Calculated properties

Ru(0001) fully covered with fcc-site H, F atom (bonded to Si; one of 2 alike) of intact adsorbed SiF2, coverage 0.99 × 10¹⁴ cm⁻² / PBEsol ΔSCF on r2SCAN+rVV10 geometries (remark: not checked against measurements; a bond of the surface opens) / core-level F 1s binding-energy shift (relative to F bonded to Si in gaseous SiF2, after adding the adsorbate-free surface's work function): -2.65 eV
4-atom Au cluster on the bare InP(110) surface, prior to any reaction with the substrate / PBEsol (remark: the same calculation in r2SCAN+rVV10 missed its lab check; rests on an intact structure that is metastable against reacting with the surface; the flat form isn't level) / energy of the heaped or upright form less the flat-lying form: 0.67 eV
bare (10-10) surface of wurtzite ZnO, etch step (*F)(*O)3ZnF → the surface without it + ZnF2(g) (ZnF2 leaving; once the site has reacted with 2 HF), periodic slab with a lateral area of 1.34 nm² / rev-vdW-DF2//r2SCAN+rVV10 (remark: not checked against measurements) / reaction energy (to the separated products): 3.02 eV / desorption energy of the gaseous product: 1.41 eV
a shorted capacitor of tetragonal (P4mm) PbZr0.5Ti0.5O3 (001) between Ni(001) electrodes, 16 cation planes thick, ending in (Zr,Ti)O2 below and PbO above, ordered alloy, fcc Ni strained to fit the film, single domain / r2SCAN+rVV10 (remark: not checked against measurements; an interface reacted; carriers spilled into the film in r2SCAN+rVV10, so barriers and fields reflect a pinned band edge, not the interface) / difference between the polarities in the two interfaces' mean electron barrier (polarized up minus down): 0.88 eV / voltage on the top electrode that makes both polarities equally stable (to first order): 0.37 V
monoclinic HfO2 in P21/c, Cu_i-In_Hf complex, charge +1, spin 1/2, about C1 symmetry, nucleus: In with 7 O at 2.11 to 2.38 Å and 1 Cu at 2.51 Å, part of the defect, 2.51 Å from the atom with the most spin / DD-PBE0 on HSE06 geometries / quadrupole coupling eQVzz/h of ¹¹⁵In: -110 MHz / net spin on the atom (in its Voronoi cell): -0.003 electrons
alpha-Al2O3 in R-3c, Mg on Al's site next to Si on Al's site, charge +1, spin 1/2, about C1 symmetry, nucleus: Al with 6 O at 1.83 to 1.98 Å, 1.87 Å from the atom with the most spin / PBEsol on HSE06 geometries / quadrupole coupling eQVzz/h of ²⁷Al: -2.56 MHz / net spin on the atom (in its Voronoi cell): -0.004 electrons
bare AlN(10-10), ordered monolayer of the carboxylic acid C3H6O2 (R-COOH → RCOO* + H*, R = ethyl, H* on a surface anion), 3.24 molecules per nm², 1 per cell / rev-vdW-DF2 (remark: this kind of calculation missed its lab check) / monolayer thickness (from the uncoated surface's top atom to the molecules', not counting H): 3.7 Å
gas-phase reaction Rh(Me-amd)(CO)2 + HF → RhH(Me-amd)F(CO)2, Me-amd: N,N'-dimethylacetamidinate / ωB97M-V//ωB97X-D3(BJ) (remark: this method missed its lab check on activation energies) / activation enthalpy at 298 K (from separated reactants, singlet path): 160.6 kJ/mol
elementary step SiH4(ads) + Br(ads) → SiH3(ads) + HBr(ads) on Si-terminated Mo3Si(110) at a precoverage of 7.4 Br nm⁻², simulation cell of 1.35 nm² in the surface plane / harmonic transition-state theory on RPBE//rev-vdW-DF2 (remark: the layer rearranges into a higher form than its reference, and a lower one may exist; an adsorbed state may be short-lived; the barrier may be too high, as the path starts above the reactants' lowest state; only an estimate, as no saddle converged) / log10 of the backward rate constant in s⁻¹ (300 °C, per site at unit coverages): -18.3
ZnO (P63mc) with Mo on 1.39% of the Zn sites (5.9×10²⁰ cm⁻³), periodic array of neutral dopants, at the undoped r2SCAN lattice, a competing form, site symmetry 3m / r2SCAN (remark: not checked against measurements) / energy relative to the preferred form with site symmetry 3m: 0.98 eV / mean nearest-neighbor distance of Mo: 1.966 Å / shortest nearest-neighbor distance of Mo: 1.939 Å / longest nearest-neighbor distance of Mo: 2.048 Å / displacement of Mo from the lattice site: 0.32 Å
ZrN in Fm-3m, Y diffusing by the vacancy mechanism, occupying the Zr lattice site, associated with a missing Zr atom / r2SCAN / Bader charge of Y (at the transition state): 1.83 e / magnetic moment of Y (at the transition state): 0 μB / relaxation volume (at the transition state): 8.6 Å³ / shortest Y-N distance (at the transition state): 2.31 Å
diamond cubic Si in Fd-3m, Li_i-Au_Si complex, spin magnetic moments of 2 and 1 μB in charge states 0 and -1, respectively / DD-r2SCAN (remark: the spin is unsure; the carrier changes its orbital on the way; such barriers missed their lab check, and real ones can be far lower) / Marcus capture barrier (electron capture at charge 0): 0.23 eV / Marcus capture barrier (hole capture at charge -1): 0.98 eV
amorphous GaZnO_x (Ga/Zn = 1/5), Zn atom (neighbours O at 1.77 and 1.80 Å; nearest metal Zn at 2.86 Å; 2.45 Å from the defect) at an O vacancy (charge +2; the missing O was bonded to 1 Ga and 2 Zn; nearest metals Ga at 1.8 Å, Zn at 2.1 Å, Zn at 2.5 Å, Zn at 3.2 Å and Zn at 3.6 Å) / HSE06 ΔSCF on r2SCAN geometries (remark: not checked against measurements; a learned potential made the glass; without the cell's charged background, about 0.2 eV higher per unit of positive charge) / core-level Zn 2p binding-energy shift (relative to its element's mean in the defect-free film): 1.14 eV
Ti2N in P42/mnm, P at a vacancy trap on the Ti sublattice / r2SCAN (remark: not checked against measurements; the lowest interstitial has a host atom off its site, which may take a high barrier to reach; in the undisturbed crystal it would dissolve less, bind to vacancies more strongly and perhaps move faster) / log10 of the vacancies per host atom needed to trap half of the P (100 °C): -19.0 / log10 of the vacancies per host atom needed to trap half of the P (400 °C): -10.8 / log10 of the vacancies per host atom needed to trap half of the P (800 °C): -7.0
aqueous oxidation of the Si-H bond of Si-H on the dimer of a nine-atom cage cut from Si(100) and capped with H (a cluster model of silicon) by H2O2 with HCl, concerted oxidation pathway, 3 extra explicit waters, 1 mol L⁻¹ pre-associated etchant / PBE0-D3(BJ)/SMD//B3LYP-D4 (remark: this method missed its lab check; the change with temperature is unreliable) / log10 of the Eyring rate per bond in s⁻¹ (80 °C, 1 mol/L of preassociated etchant): -5.1
gaseous SiCl(OSiH3), name: chloro(siloxo)silicon / binary-encounter-Bethe (BEB) theory on G0W0 levels//ωB97X-D3(BJ) (remark: not checked against measurements) / total electron-impact ionization cross section at 12 eV: 0.346 Å² / total electron-impact ionization cross section at 15 eV: 1.87 Å² / total electron-impact ionization cross section at 20 eV: 4.89 Å² / total electron-impact ionization cross section at 30 eV: 8.93 Å² / total electron-impact ionization cross section at 50 eV: 11.9 Å² / total electron-impact ionization cross section at 70 eV: 12.3 Å²
Br-terminated Ge(100)-(2×1) (one Br per dimer atom), etch step (*Ge)2(*GeBr)GeBr + HCl(g) → (*Ge)2GeBrCl + *GeHBr (HCl breaking the Ge-Ge dimer bond), periodic slab with a lateral area of 1.28 nm² / HSE06-D3(BJ)//r2SCAN+rVV10 with a ωB97M-V cluster correction (remark: not checked against measurements) / adsorption energy before reaction (negative if bound): -0.17 eV / reaction energy (from the separated reactants to the product): 0.46 eV
amorphous Ga2O3, Ga atom (bonded to 4 O; 2.99 Å from the defect) at interstitial H (charge -1; as H on metal; nearest metals Ga at 1.5 Å, Ga at 2.2 Å, Ga at 2.7 Å, Ga at 2.8 Å and Ga at 2.9 Å) / HSE06 on r2SCAN geometries (remark: such values missed their lab check; a learned potential made the glass; usually not the lowest form at this charge) / quadrupole coupling C_Q of ⁷¹Ga: 6.5 MHz
P substituting for Co at the Σ3 (112)[1-10] symmetric tilt grain boundary of fluorite CoSi2, solute coverage of 0.96 nm⁻² / r2SCAN (remark: not checked against measurements) / segregation energy from the same sort of site in bulk CoSi2 (negative if bound) (most stable site): -0.52 eV
GaN(10-10) passivated by one NH2 on each outermost Ga and one H on each outermost N, after replacing 1.0 NH2 per nm² by Cl, reaction NH2(surface) + 1/2 Cl2(g) → Cl(surface) + 1/2 N2(g) + H2(g), lateral cell area of 0.99 nm² / RPBE//r2SCAN+rVV10 (remark: not checked against measurements) / mean reaction energy (from zero up to this coverage): -1.18 eV
gaseous Ru(CO)(tBu-dad), name: carbonyl(1,4-di-tert-butyl-1,4-diazabutadiene)ruthenium / PBE0-D3(BJ)//ωB97X-D3(BJ) (remark: not checked against measurements; a ground state's spin is unsure) / vertical ionization energy: 6.24 eV / adiabatic ionization energy (the cation is rearranged): 5.96 eV / vertical electron affinity: 0.30 eV / adiabatic electron affinity: 0.87 eV
interstitial O near the interface of amorphous HfO2 on amorphous In2O3, 1.7 Å into the amorphous HfO2 from interface 2, bonded to 2 In + 1 O at charge +2, bonded to 2 Hf + 1 In at charge -2 / HSE06 (remark: one site in one model; includes a wider rearrangement of the stack; the defect moves or rebonds away from this site; not converged with the cell's size; this method missed its lab check) / effective correlation energy U (charge -1): -0.99 eV
α-quartz SiO2, Zr_Si-As_Si complex, charge 0, spin 1/2, about C1 symmetry, nucleus: Zr with 5 O at 1.92 to 2.84 Å, part of the defect, 3.25 Å from the atom with the most spin / DD-PBE0 on HSE06 geometries (remark: this charge is never the stable one) / quadrupole coupling eQVzz/h of ⁹¹Zr: 44.3 MHz / net spin on the atom (in its Voronoi cell): 0.000 electrons
Si vacancy near the interface of a SiO2 layer on 4H-SiC(1-100), distance to interface 1: 5.5 Å, within 4H-SiC, site coordination: 4 C / r2SCAN (remark: one site in one model; one charge is only metastable; the same calculation in HSE06 missed its lab check) / transition level above valence band of 4H-SiC (-3/-4): 2.99 eV